DFT results

Q: What does LAK ΔSCF on r2SCAN geometries give for an O atom (neighbours Zn at 1.89 Å (which has 4 O), Zn at 1.91 Å (4 O), In at 2.13 Å (6 O)) in In-Ga-Zn oxide (amorphous, 1:1:2 metal atomic ratio) (defect-free, quenched sample 8) (remark: not checked against measurements; a learned potential made the glass)?
A: The O 1s core-level shift (CLS) from the mean O binding energy in the pristine film is -0.57 eV.

Q: What does r2SCAN ΔSCF on HSE06 geometries give for an O atom (bonded to 2 Si at 1.61 to 1.62 Å with an angle of 132°; 4.5 Å from the defect's centre; 0.5 Å into the amorphous SiO2 from the interface) at In on Si's site with added H (charge 0; 3.2 Å into the Si from the interface) in a stack of SiO<sub>2</sub>/Si(001) (remark: atoms' shifts narrowly missed their lab check; one small model of the interface)?
A: The O 1s CLS vs. mean BE inside defect-free a-SiO<sub>2</sub> is -0.87 eV.

Q: What does r2SCAN ΔSCF give for an O atom (neighbours Ga at 1.87 Å (which has 5 O), Ga at 1.92 Å (4 O), In at 2.33 Å (6 O), In at 2.45 Å (6 O); 1.84 Å from the defect) at an O vacancy (charge +2; the missing O was bonded to 3 In and 1 Ga; nearest metals In at 2.1 Å, Ga at 2.4 Å, In at 2.5 Å, In at 2.7 Å and Ga at 3.3 Å) in amorphous In-Ga oxide (In:Ga = 3:1) (remark: not checked against measurements; a learned potential made the glass; without the cell's charged background, about 0.2 eV higher per unit of positive charge)?
A: The O 1s core-level shift (CLS) from the mean O binding energy in the pristine film is 0.55 eV.

Task: estimate the r2SCAN ΔSCF result for an O atom (neighbours Ga at 1.91 Å (which has 3 O), Zn at 1.94 Å (4 O), Zn at 2.11 Å (4 O), Zn at 2.13 Å (4 O); 2.37 Å from the defect) at an O vacancy (charge 0; the missing O was bonded to 2 Ga and 1 Zn; nearest metals Ga at 1.4 Å, Ga at 1.5 Å, Zn at 2.1 Å, Zn at 3.1 Å and Ga at 3.1 Å) in Ga-Zn-O in the amorphous phase (Ga:Zn at. ratio 2:1) (remark: not checked against measurements; a learned potential made the glass).
Answer: O 1s core-level shift (CLS) from the mean O binding energy in the pristine film -0.09 eV

Task: estimate the LAK ΔSCF on r2SCAN geometries result for an O atom (neighbours Ga at 1.84 Å (which has 4 O), Ga at 1.89 Å (4 O), Zn at 2.01 Å (5 O); 2.53 Å from the defect) at an O vacancy with one H 3.9 Å away (charge -1; as H on metal; the missing O was bonded to 2 In and 1 Ga; the metals nearest to the vacant site are In at 1.6 Å, In at 2.0 Å, In at 2.9 Å, In at 3.5 Å and Ga at 3.5 Å) in low-density amorphous InGaZnO<sub>4</sub> (5.24 g/cm³) (remark: not checked against measurements; a learned potential made the glass; metals trap two of the electrons, and in HSE06 such forms are almost never as stable as charge +1; without the cell's charged background, about 0.2 eV higher per unit of positive charge).
Answer: O 1s core-level shift (CLS) from the mean O binding energy in the pristine film 0.21 eV

Task: estimate the HSE06 ΔSCF on r2SCAN geometries result for an O atom (neighbours Ga at 1.87 Å (which has 4 O), Ga at 1.88 Å (5 O), Ga at 1.91 Å (5 O)) in amorphous In-Ga oxide (In:Ga = 1:5) (defect-free, quenched sample 7) (remark: not checked against measurements; a learned potential made the glass).
Answer: O 1s core-level shift (CLS) from the mean O binding energy in the pristine film 0.65 eV

Task: estimate the r2SCAN ΔSCF on HSE06 geometries result for an O atom (bonded to 3 Al at 1.74 to 1.79 Å; 2.3 Å from the defect's centre; 5.2 Å into the amorphous Al2O3 from the interface) at an O vacancy (charge 0; 4.2 Å into the amorphous Al2O3 from the interface) in a stack of Al<sub>2</sub>O<sub>3</sub> on In<sub>3</sub>GaZn<sub>2</sub>O<sub>8</sub> (both amorphous) (remark: atoms' shifts narrowly missed their lab check; one small model of the interface).
Answer: O 1s CLS vs. mean BE inside defect-free a-Al<sub>2</sub>O<sub>3</sub> 0.05 eV

Task: estimate the PBEsol ΔSCF on r2SCAN geometries result for an Ir interstitial in α-quartz SiO<sub>2</sub> (space group P3<sub>2</sub>21, trigonal) (charge +3, atom: O with 2 Si at 1.71 to 1.72 Å and 1 Ir at 2.14 Å, 2.1 Å from the defect) (remark: such values missed their lab check; less sure, as charge may have moved towards the hole).
Answer: change in oxygen 1s binding energy from its perfect-crystal value 3.67 eV

Task: estimate the HSE06 ΔSCF on r2SCAN geometries result for Ag on Zn's site next to interstitial Li in wurtzite ZnO (space group P63mc) (charge 0, atom: O with 3 Zn at 1.92 to 1.94 Å and 1 Ag at 2.16 Å, 2.2 Å from the defect) (remark: such values missed their lab check).
Answer: change in oxygen 1s binding energy from its perfect-crystal value -0.57 eV

Q: What does HSE06 ΔSCF give for an O atom (bonded to 3 Hf at 2.06 to 2.11 Å; 3.9 Å from the defect's centre; 2.1 Å into the amorphous HfO2 from the interface) at interstitial H (charge +1; 5.8 Å into the amorphous HfO2 from the interface) in a stack of HfO<sub>2</sub> on SiO<sub>2</sub> (both amorphous) (remark: atoms' shifts narrowly missed their lab check; one small model of the interface)?
A: The O 1s CLS vs. mean BE inside defect-free a-HfO<sub>2</sub> is 0.21 eV.

Task: estimate the r2SCAN ΔSCF result for Zn on Al's site next to Zr on Al's site in α-Al2O3 (space group R-3c) (charge 0, atom: O with 2 Al at 1.84 Å, 1 Zr at 2.07 Å and 1 Zn at 2.30 Å, 2.1 Å from the defect) (remark: such values missed their lab check).
Answer: change in oxygen 1s binding energy from its perfect-crystal value -0.47 eV, O 1s BE shift due to initial-state effects, relative to the perfect lattice -0.09 eV and screening contribution to the O 1s binding-energy shift with respect to the pristine crystal -0.38 eV

Task: estimate the r2SCAN ΔSCF on HSE06 geometries result for an O atom (bonded to 1 In at 2.00 Å, 1 Hf at 2.00 Å and 1 Zn at 2.04 Å; bonded to the added In; 1.2 Å into the amorphous HfO2 from the interface) at In on Hf's site (charge -1; 0.6 Å into the amorphous HfO2 from the interface) in a stack of amorphous HfO2 on amorphous InGaZn4O7 (remark: atoms' shifts narrowly missed their lab check; one small model of the interface).
Answer: O 1s CLS vs. mean BE inside defect-free a-HfO<sub>2</sub> -0.79 eV

Q: What does PBEsol ΔSCF on HSE06 geometries give for an O atom (bonded to 3 Al at 1.77 to 1.84 Å; 3.1 Å from the defect's centre; 3.4 Å into the amorphous Al2O3 from the interface) at an O vacancy (charge 0; 1.2 Å into the amorphous Al2O3 from the interface) in a stack of Al<sub>2</sub>O<sub>3</sub> on InGa<sub>3</sub>Zn<sub>2</sub>O<sub>8</sub> (both amorphous) (remark: atoms' shifts narrowly missed their lab check; one small model of the interface; includes a wider rearrangement of the stack; atoms move off their sites)?
A: The O 1s CLS vs. mean BE inside defect-free a-Al<sub>2</sub>O<sub>3</sub> is 0.07 eV, the initial-state O 1s CLS vs. the mean line of the defect-free a-Al<sub>2</sub>O<sub>3</sub> interior is 0.16 eV and the ΔBE(O 1s), final-state component, w.r.t. avg. BE inside defect-free a-Al<sub>2</sub>O<sub>3</sub> is -0.09 eV.

Task: estimate the HSE06 ΔSCF on r2SCAN geometries result for an O atom (neighbours Ga at 1.93 Å (which has 4 O), In at 2.18 Å (6 O), In at 2.26 Å (4 O), In at 2.27 Å (6 O); 2.56 Å from the defect) at an O vacancy (charge 0; the missing O was bonded to 2 In and 1 Ga; nearest metals In at 1.5 Å, In at 1.8 Å, Ga at 2.2 Å, In at 3.6 Å and Ga at 3.7 Å) in In-Ga-Zn oxide (amorphous, 3:2:1 metal atomic ratio) (remark: not checked against measurements; a learned potential made the glass; the structure isn't a minimum in HSE06).
Answer: O 1s core-level shift (CLS) from the mean O binding energy in the pristine film -0.25 eV

Task: estimate the HSE06 ΔSCF result for an O atom (bonded to 1 S at 1.67 Å, 1 Al at 2.01 Å and 1 In at 2.06 Å; bonded to the added S; 1.7 Å into the amorphous InGaZnO4 from the interface) at an O vacancy with added S (charge +2; 1.6 Å into the amorphous InGaZnO4 from the interface) in a stack of Al<sub>2</sub>O<sub>3</sub> on InGaZnO<sub>4</sub> (both amorphous) (remark: atoms' shifts narrowly missed their lab check; one small model of the interface).
Answer: O 1s CLS vs. the same atom with the defect absent 3.32 eV

Q: What does HSE06 ΔSCF on r2SCAN geometries give for an O atom (neighbours Zn at 1.83 Å (which has 3 O), Zn at 2.07 Å (4 O), Zn at 2.08 Å (4 O), Zn at 2.09 Å (4 O); 2.38 Å from the defect) at an O vacancy (charge +2; the missing O was bonded to 1 In and 3 Zn; nearest metals Zn at 2.1 Å, Zn at 2.3 Å, In at 2.6 Å, Zn at 2.9 Å and Zn at 2.9 Å) in In-Zn-O in the amorphous phase (In:Zn at. ratio 1:2) (remark: not checked against measurements; a learned potential made the glass; without the cell's charged background, about 0.2 eV higher per unit of positive charge)?
A: The O 1s core-level shift (CLS) from the mean O binding energy in the pristine film is 0.60 eV.

Q: What does PBEsol ΔSCF on r2SCAN+rVV10 geometries give for an O atom (bonded to C, and to 2 Hf of the surface) of intact adsorbed HCOOH on F-terminated amorphous HfO<sub>2</sub> (6.7 F nm⁻²) (coverage 0.84 per nm²) (remark: not checked against measurements; one small patch, and a learned potential made the glass; the surface is metastable, as it has a lower form; at best metastable, as a reacted form is lower; a bond of the surface opens)?
A: The O 1s core-electron binding energy shift (ΔCEBE) relative to O bound to C in an isolated HCOOH molecule is 0.11 eV.

Task: estimate the HSE06 ΔSCF result for an O atom (bonded to 1 H at 0.97 Å and 2 In at 2.11 to 2.20 Å; bonded to the added H; 3.0 Å into the amorphous In2O3 from the interface) at an In vacancy with added 3 H (charge 0; 3.4 Å into the amorphous In2O3 from the interface) in a stack of HfO<sub>2</sub> on In<sub>2</sub>O<sub>3</sub> (both amorphous) (remark: atoms' shifts narrowly missed their lab check; one small model of the interface; includes a wider rearrangement of the stack).
Answer: O 1s CLS vs. the same atom with the defect absent 1.98 eV

Q: What does r2SCAN ΔSCF give for Ta on Zr's site next to a vacancy of O in monoclinic ZrO2 (space group P21/c) (charge -1, on the O site with 4 Zr at 2.15 to 2.27 Å, atom: O with 1 Ta at 2.01 Å and 2 Zr at 2.05 to 2.10 Å, 2.0 Å from the defect) (remark: such values missed their lab check)?
A: The ΔE<sub>B</sub>(O 1s) relative to the same site in the perfect lattice is 0.13 eV, the O 1s BE shift referenced to the mean over O sites in the pristine host is -0.09 eV, the initial-state component of the oxygen 1s XPS chemical shift, referenced to the same crystallographic site in the defect-free host is 0.26 eV and the screening contribution to the O 1s binding-energy shift with respect to the corresponding site in the pristine crystal is -0.13 eV.

Task: estimate the LAK ΔSCF on r2SCAN geometries result for an O atom (of a hydroxyl; neighbours In at 2.24 Å (which has 6 O), In at 2.25 Å (5 O), Zn at 2.27 Å (5 O); H at 0.970 Å; 0.97 Å from the defect) at interstitial H (charge +1; as a hydroxyl; nearest metals In at 2.6 Å, In at 2.6 Å, Zn at 2.7 Å, Zn at 2.7 Å and In at 3.0 Å) in In-Ga-Zn oxide (amorphous, 5:1:6 metal atomic ratio) (remark: a learned potential made the glass; without the cell's charged background, about 0.2 eV higher per unit of positive charge).
Answer: O 1s core-level shift (CLS) from the mean O binding energy in the pristine film 1.48 eV

Q: What does HSE06 ΔSCF give for an O atom (bonded to 3 Si at 1.70 to 1.81 Å; 3.6 Å from the defect's centre; 3.6 Å into the amorphous SiO2 from the interface) at an O vacancy (charge +2; 2.9 Å into the amorphous SiO2 from the interface) in a stack of Al<sub>2</sub>O<sub>3</sub> on SiO<sub>2</sub> (both amorphous) (remark: atoms' shifts narrowly missed their lab check; one small model of the interface)?
A: The O 1s CLS vs. the same atom with the defect absent is 3.41 eV.

Task: estimate the HSE06 ΔSCF on r2SCAN geometries result for an O atom (neighbours Ga at 1.80 Å (which has 4 O), Zn at 1.91 Å (4 O), Zn at 1.92 Å (5 O); 3.78 Å from the defect) at an O vacancy (charge 0; the missing O was bonded to 2 Ga and 1 Zn; nearest metals Ga at 1.0 Å, Ga at 2.0 Å, Zn at 2.4 Å, Zn at 3.1 Å and Zn at 3.6 Å) in In-Ga-Zn oxide (amorphous, 1:3:6 metal atomic ratio) (remark: not checked against measurements; a learned potential made the glass).
Answer: O 1s core-level shift (CLS) from the mean O binding energy in the pristine film -0.09 eV

Q: What does HSE06 ΔSCF on r2SCAN+rVV10 geometries give for an O atom (in CH4InO; bonded to H and In; accepting an H bond from O) of the adsorbed product of the step O-InMe2* + H2O → O-InMe(OH)* + CH4 (earlier: InMe3 binds at O-H and loses Me as CH4) on hydroxylated cubic bixbyite In<sub>2</sub>O<sub>3</sub>(111) (3.4 bridging OH/nm²) (coverage 0.56 per nm²) (remark: not checked against measurements; the product may have lower forms)?
A: The O 1s chemical shift referenced to the oxygen atom bonded to 2 H in the free H<sub>2</sub>O molecule is -4.11 eV.

Q: What does r2SCAN ΔSCF on HSE06 geometries give for an O atom (bonded to 1 H at 0.97 Å, 2 Hf at 2.16 to 2.27 Å and 1 Zn at 2.19 Å; bonded to the added H; 1.0 Å into the amorphous HfO2 from the interface) at an O vacancy with added 2 H (charge +4; 0.7 Å into the amorphous HfO2 from the interface) in a stack of HfO<sub>2</sub> on In<sub>3</sub>GaZn<sub>2</sub>O<sub>8</sub> (both amorphous) (remark: atoms' shifts narrowly missed their lab check; one small model of the interface; includes a wider rearrangement of the stack; the passivant doesn't stay bonded at the defect)?
A: The O 1s CLS vs. the same atom with the defect absent is 2.90 eV.